model SiOCH: methylated a-SiO₂, 2.8 Si-CH₃ nm⁻², 1.4 OH nm⁻², reaction O-H* + SiMe3(NMe2) → O-SiMe3* + HNMe2 (SiMe3(NMe2) = (dimethylamino)trimethylsilane), 1.45 nm² cell by r2SCAN+rVV10 (remark: one patch of a glass that a learned potential made; the slab may have a lower form) -> d(Si–O) of the new bond in the product 1.65 Å